Calculated properties

Task: estimate the GGA-PBE result for wolfram (space group Im-3m).
Answer: density of states within about 0.2 eV of the Fermi energy 0.451 states/eV per atom and mean Fermi speed 8.089 10⁵ m/s